Simulation summary

[the study of adsorption in BEEF-vdW (on RPBE's structures)] rock-salt ScSb (space group Fm-3m), (100) surface: spread of the adsorption energy of O over BEEF-vdW's ensemble = 0.32 eV
[r²SCAN] Sc2Rh3Zn (space group P-3m1): shear modulus = 67 GPa, Young's modulus = 177 GPa
[r²SCAN+rVV10] La3PtSn (space group Pnma), neutral V(Sn) defect: change of the net moment by a vacancy = 0.00 μB
[r²SCAN] V36Rh17SiC18 (space group P-6m2): formation energy = -0.55 eV/atom